Calculated properties

According to r2SCAN+rVV10, InSe3TlZr (P2_1/m, no. 11) has an electrons per atom (filled shells, Zr 4d) of 2.6, an electrons per atom (filled shells, Se 4p) of 4.6 and a band centre from the valence band top (filled shells, Se 4p) of -3.08 eV.
At the r2SCAN+rVV10 level, AlBaS4Sb (P2_1/m, no. 11) shows an electrons per atom (filled shells, Ba 5p) of 6.0, a band centre from the valence band top (filled shells, Ba 5p) of -12.17 eV, an electrons per atom (filled shells, Al 3p) of 1.7, an electrons per atom (filled shells, Sb 5s) of 1.8, a band centre from the valence band top (filled shells, Sb 5s) of -7.88 eV and an electrons per atom (filled shells, Sb 5p) of 2.3.
At the r2SCAN+rVV10 level, Cs3Pb2NpSe6 (C2/m) shows an electrons per atom (filled shells, Np 5f) of 3.9, a band centre from the Fermi level (filled shells, Np 5f) of -0.80 eV, an electrons per atom (filled shells, Se 4p) of 4.7 and a band centre from the Fermi level (filled shells, Se 4p) of -1.62 eV.
According to r2SCAN+rVV10, C4H4KN3O5 (P2_1/c, no. 14) has an electrons per atom (filled shells, K 3p) of 6.0, a band centre from the valence band top (filled shells, K 3p) of -10.36 eV, an electrons per atom (filled shells, C 2p) of 2.3, a band centre from the valence band top (filled shells, C 2p) of -5.52 eV, an electrons per atom (filled shells, O 2p) of 4.8 and a band centre from the valence band top (filled shells, O 2p) of -2.68 eV.
According to r2SCAN, Ti4InC (Cmcm) has an electrons per atom (filled shells, Ti 3d) of 2.9, a band centre from the Fermi level (filled shells, Ti 3d) of -1.78 eV, an electrons per atom (filled shells, In 5s) of 1.2, a band centre from the Fermi level (filled shells, In 5s) of -6.51 eV, an electrons per atom (filled shells, In 5p) of 2.7 and a band centre from the Fermi level (filled shells, In 5p) of -2.53 eV.
According to r2SCAN, Ba2In15Sn2 (R-3m) has an electrons per atom (filled shells, Ba 5p) of 6.0, a band centre from the Fermi level (filled shells, Ba 5p) of -14.48 eV, an electrons per atom (filled shells, In 5s) of 1.3, a band centre from the Fermi level (filled shells, In 5s) of -4.90 eV, an electrons per atom (filled shells, In 5p) of 1.9 and a band centre from the Fermi level (filled shells, In 5p) of -3.40 eV.
According to r2SCAN, Cl2Cu4La5O4P4 (I4/mmm, no. 139) has an electrons per atom (filled shells, La 5d) of 1.5, a band centre from the Fermi level (filled shells, La 5d) of -3.71 eV, an electrons per atom (filled shells, La 4f) of 0.2, a band centre from the Fermi level (filled shells, La 4f) of -2.80 eV, an electrons per atom (filled shells, Cu 3d) of 9.7 and a band centre from the Fermi level (filled shells, Cu 3d) of -3.21 eV.
According to r2SCAN, F5OPbV (Pbcm, no. 57) has an electrons per atom (filled shells, Pb 6s) of 1.9, a band centre from the valence band top (filled shells, Pb 6s) of -4.34 eV, an electrons per atom (filled shells, Pb 6p) of 0.6, a band centre from the valence band top (filled shells, Pb 6p) of -3.64 eV, an electrons per atom (filled shells, V 3d) of 2.7 and a band centre from the valence band top (filled shells, V 3d) of -3.88 eV.
According to r2SCAN, Ag9AlZn2 (P4/mmm, no. 123) has an electrons per atom (filled shells, Ag 4d) of 9.8, a band centre from the Fermi level (filled shells, Ag 4d) of -5.11 eV, an electrons per atom (filled shells, Zn 3d) of 10, a band centre from the Fermi level (filled shells, Zn 3d) of -7.68 eV, an electrons per atom (filled shells, Al 3p) of 2.7 and a band centre from the Fermi level (filled shells, Al 3p) of -3.47 eV.
At the r2SCAN level, Al11FeSr (C2/m, no. 12) shows an electrons per atom (filled shells, Fe 3d) of 7.0, a band centre from the Fermi level (filled shells, Fe 3d) of -2.26 eV, an electrons per atom (filled shells, Al 3p) of 2.2 and a band centre from the Fermi level (filled shells, Al 3p) of -4.10 eV.
At the r2SCAN level, Bi3NbO9Zr (P2_1, no. 4) shows an electrons per atom (filled shells, Nb 4d) of 2.5, a band centre from the valence band top (filled shells, Nb 4d) of -3.76 eV, an electrons per atom (filled shells, O 2p) of 4.9 and a band centre from the valence band top (filled shells, O 2p) of -2.36 eV.
According to r2SCAN+U+rVV10, Br2Mn4O7SiTe (P2_1/m, no. 11) has an electrons per atom (filled shells, Te 5s) of 1.4, a band centre from the valence band top (filled shells, Te 5s) of -9.49 eV, an electrons per atom (filled shells, Te 5p) of 2.0, a band centre from the valence band top (filled shells, Te 5p) of -5.15 eV, an electrons per atom (filled shells, Br 4p) of 5.6 and a band centre from the valence band top (filled shells, Br 4p) of -2.03 eV.
At the r2SCAN level, CrB-type niobium monoboride (Cmcm, no. 63) shows an electrons per atom (filled shells, Nb 4d) of 4.1, a band centre from the Fermi level (filled shells, Nb 4d) of -3.07 eV, an electrons per atom (filled shells, B 2p) of 2.5 and a band centre from the Fermi level (filled shells, B 2p) of -4.32 eV.
According to r2SCAN+rVV10, Cl5PbTl3 (P4_1, no. 76) has an electrons per atom (filled shells, Cl 3p) of 5.4 and a band centre from the valence band top (filled shells, Cl 3p) of -1.91 eV.
According to r2SCAN, Fe9HfSc2 (R-3m, no. 166) has an electrons per atom (filled shells, Sc 3d) of 2.0, a band centre from the Fermi level (filled shells, Sc 3d) of -1.56 eV, an electrons per atom (filled shells, Hf 5d) of 3.1, a band centre from the Fermi level (filled shells, Hf 5d) of -2.34 eV, an electrons per atom (filled shells, Fe 3d) of 6.8 and a band centre from the Fermi level (filled shells, Fe 3d) of -2.27 eV.
According to r2SCAN, F3RbSn (P2_1/c, no. 14) has an electrons per atom (filled shells, Rb 4p) of 6.0, a band centre from the valence band top (filled shells, Rb 4p) of -9.18 eV, an electrons per atom (filled shells, Sn 5s) of 1.6, a band centre from the valence band top (filled shells, Sn 5s) of -3.32 eV, an electrons per atom (filled shells, Sn 5p) of 1.0 and a band centre from the valence band top (filled shells, Sn 5p) of -2.94 eV.
At the r2SCAN level, Mg15In4Ga (P4/mmm) shows an electrons per atom (filled shells, Ga 4p) of 3.5 and a band centre from the Fermi level (filled shells, Ga 4p) of -2.43 eV.
At the r2SCAN+rVV10 level, Cs7Fe4Te8 (Cc, no. 9) shows an electrons per atom (filled shells, Cs 5p) of 6.0, a band centre from the valence band top (filled shells, Cs 5p) of -8.79 eV, an electrons per atom (filled shells, Fe 3d) of 6.5, a band centre from the valence band top (filled shells, Fe 3d) of -3.07 eV, an electrons per atom (filled shells, Te 5s) of 1.8 and a band centre from the valence band top (filled shells, Te 5s) of -10.44 eV.
At the r2SCAN level, Gd5In4Pt2 (Pbam, no. 55) shows an electrons per atom (filled shells, Gd 5d) of 2.1, a band centre from the Fermi level (filled shells, Gd 5d) of -2.27 eV, an electrons per atom (filled shells, Gd 4f) of 7.0, a band centre from the Fermi level (filled shells, Gd 4f) of -5.42 eV, an electrons per atom (filled shells, Pt 5d) of 8.9 and a band centre from the Fermi level (filled shells, Pt 5d) of -3.55 eV.
At the r2SCAN level, AgCuZn4 (P4/mmm, no. 123) shows an electrons per atom (filled shells, Cu 3d) of 9.8, a band centre from the Fermi level (filled shells, Cu 3d) of -3.63 eV, an electrons per atom (filled shells, Ag 4d) of 9.9, a band centre from the Fermi level (filled shells, Ag 4d) of -5.52 eV, an electrons per atom (filled shells, Zn 3d) of 10 and a band centre from the Fermi level (filled shells, Zn 3d) of -8.00 eV.
At the r2SCAN level, Co3Si2Zr (P6/mmm, no. 191) shows an electrons per atom (filled shells, Zr 4d) of 3.1, a band centre from the Fermi level (filled shells, Zr 4d) of -2.83 eV, an electrons per atom (filled shells, Co 3d) of 8.0, a band centre from the Fermi level (filled shells, Co 3d) of -2.13 eV, an electrons per atom (filled shells, Si 3p) of 2.9 and a band centre from the Fermi level (filled shells, Si 3p) of -4.58 eV.
At the r2SCAN level, Ru4YZr (F-43m, no. 216) shows an electrons per atom (filled shells, Y 4d) of 2.1, a band centre from the Fermi level (filled shells, Y 4d) of -2.53 eV, an electrons per atom (filled shells, Zr 4d) of 2.8, a band centre from the Fermi level (filled shells, Zr 4d) of -2.33 eV, an electrons per atom (filled shells, Ru 4d) of 7.2 and a band centre from the Fermi level (filled shells, Ru 4d) of -2.72 eV.
At the r2SCAN level, Pd3RhSn4Sr2 (P-4m2, no. 115) shows an electrons per atom (filled shells, Rh 4d) of 8.5, a band centre from the Fermi level (filled shells, Rh 4d) of -2.26 eV, an electrons per atom (filled shells, Pd 4d) of 9.4, a band centre from the Fermi level (filled shells, Pd 4d) of -3.33 eV, an electrons per atom (filled shells, Sn 5s) of 1.5 and a band centre from the Fermi level (filled shells, Sn 5s) of -7.56 eV.
At the r2SCAN+U level, CaLa2CoO6 (P-1) shows an electrons per atom (filled shells, O 2p) of 4.9 and a band centre from the valence band top (filled shells, O 2p) of -1.87 eV.
According to r2SCAN+rVV10, C2H3CuN4S (P2_1/c, no. 14) has an electrons per atom (filled shells, Cu 3d) of 9.7, a band centre from the valence band top (filled shells, Cu 3d) of -1.13 eV, an electrons per atom (filled shells, C 2p) of 2.5, a band centre from the valence band top (filled shells, C 2p) of -6.82 eV, an electrons per atom (filled shells, N 2p) of 2.9 and a band centre from the valence band top (filled shells, N 2p) of -6.16 eV.
At the r2SCAN+rVV10 level, AgCl6HgRb2 (P2_1/c, no. 14) shows an electrons per atom (filled shells, Rb 4p) of 6.0, a band centre from the valence band top (filled shells, Rb 4p) of -9.49 eV, an electrons per atom (filled shells, Ag 4d) of 9.5, a band centre from the valence band top (filled shells, Ag 4d) of -3.39 eV, an electrons per atom (filled shells, Hg 5d) of 9.9 and a band centre from the valence band top (filled shells, Hg 5d) of -6.19 eV.
At the r2SCAN+rVV10 level, CeRb3Sc2Te6 (C2/m, no. 12) shows an electrons per atom (filled shells, Rb 4p) of 6.0, a band centre from the valence band top (filled shells, Rb 4p) of -11.94 eV, an electrons per atom (filled shells, Ce 5d) of 1.8, an electrons per atom (filled shells, Ce 4f) of 1.2, a band centre from the valence band top (filled shells, Ce 4f) of -0.14 eV and an electrons per atom (filled shells, Sc 3d) of 1.6.
According to r2SCAN, Ta3MoFe2 (P4/mmm) has an electrons per atom (filled shells, Ta 5d) of 4.0, a band centre from the Fermi level (filled shells, Ta 5d) of -2.61 eV, an electrons per atom (filled shells, Mo 4d) of 5.4, a band centre from the Fermi level (filled shells, Mo 4d) of -2.28 eV, an electrons per atom (filled shells, Fe 3d) of 6.8 and a band centre from the Fermi level (filled shells, Fe 3d) of -2.12 eV.
At the r2SCAN level, LiO9P3Zn (P2_12_12_1, no. 19) shows an electrons per atom (filled shells, Zn 3d) of 10, a band centre from the valence band top (filled shells, Zn 3d) of -3.19 eV, an electrons per atom (filled shells, P 3p) of 1.1, a band centre from the valence band top (filled shells, P 3p) of -5.72 eV, an electrons per atom (filled shells, O 2p) of 5.1 and a band centre from the valence band top (filled shells, O 2p) of -2.95 eV.
According to r2SCAN, Ta3Mo2Pd (P4/mmm) has an electrons per atom (filled shells, Ta 5d) of 3.8, a band centre from the Fermi level (filled shells, Ta 5d) of -2.52 eV, an electrons per atom (filled shells, Mo 4d) of 5.4, a band centre from the Fermi level (filled shells, Mo 4d) of -2.27 eV, an electrons per atom (filled shells, Pd 4d) of 9.1 and a band centre from the Fermi level (filled shells, Pd 4d) of -4.20 eV.
According to r2SCAN, PuRh3 (Pm-3m, no. 221) has an electrons per atom (filled shells, Pu 6d) of 2.8, a band centre from the Fermi level (filled shells, Pu 6d) of -3.15 eV, an electrons per atom (filled shells, Pu 5f) of 5.1, a band centre from the Fermi level (filled shells, Pu 5f) of -1.45 eV, an electrons per atom (filled shells, Rh 4d) of 8.2 and a band centre from the Fermi level (filled shells, Rh 4d) of -2.60 eV.
According to r2SCAN+rVV10, ordered Ta0.75Nb0.25S2 (R-3m, no. 166) has an electrons per atom (filled shells, Ta 5d) of 3.8, an electrons per atom (filled shells, Nb 4d) of 4.0, an electrons per atom (filled shells, S 3p) of 4.4 and a band centre from the Fermi level (filled shells, S 3p) of -3.99 eV.